* CsNi2F6 (Fd-3m), at 300 K: r2SCAN+U cubic forces at classical thermal displacements percent of harmonic 24, four phonon percent of heat carrying phonons scattering 16, tunnelling percent of conductivity 36
* La2O2Se (P-3m1), at 600 K: r2SCAN cubic forces at classical thermal displacements percent of harmonic 20, four phonon percent of heat carrying phonons scattering 10, tunnelling percent of conductivity 4
* RbAuS (Cmcm), temperature: 300 K: r2SCAN+rVV10 cubic forces at classical thermal displacements percent of harmonic 24, four phonon percent of heat carrying phonons scattering 20, tunnelling percent of conductivity 6
* Ba6PdSe5 (C2/m), at 600 K: r2SCAN+rVV10 cubic forces at classical thermal displacements percent of harmonic 29, four phonon percent of heat carrying phonons scattering 19
* Cu$_2$CdSiTe$_2$S$_2$ (C2), temperature: 300 K: r2SCAN cubic forces at classical thermal displacements percent of harmonic 21, four phonon percent of heat carrying phonons scattering 14, tunnelling percent of conductivity 2
* Sr2YCu2GaO7 (Ima2), at 600 K: r2SCAN cubic forces at classical thermal displacements percent of harmonic 26, four phonon percent of heat carrying phonons scattering 15, tunnelling percent of conductivity 40
* WMoSe2S2 (P-3m1), at 300 K: r2SCAN+rVV10 cubic forces at classical thermal displacements percent of harmonic 12, four phonon percent of heat carrying phonons scattering 3, tunnelling percent of conductivity 0.00
* Cu$_2$CdSnSe$_2$S$_2$ (C2), temperature: 300 K: r2SCAN cubic forces at classical thermal displacements percent of harmonic 23, four phonon percent of heat carrying phonons scattering 16, tunnelling percent of conductivity 2
* Co$_2$P$_2$O$_7$ (P2$_1$/c), temperature: 300 K: r2SCAN+U cubic forces at classical thermal displacements percent of harmonic 13, four phonon percent of heat carrying phonons scattering 21, tunnelling percent of conductivity 31
* Cu$_2$CdSnTe$_2$Se$_2$ (Fmm2), temperature: 300 K: r2SCAN+rVV10 cubic forces at classical thermal displacements percent of harmonic 23, four phonon percent of heat carrying phonons scattering 19, tunnelling percent of conductivity 2
* Cs$_3$InS$_3$ (C2/m), temperature: 300 K: r2SCAN+rVV10 cubic forces at classical thermal displacements percent of harmonic 24, four phonon percent of heat carrying phonons scattering 13, tunnelling percent of conductivity 21
* Ba$_3$MgTaNbO$_9$ (P3m1), temperature: 300 K: r2SCAN cubic forces at classical thermal displacements percent of harmonic 15, four phonon percent of heat carrying phonons scattering 5, tunnelling percent of conductivity 9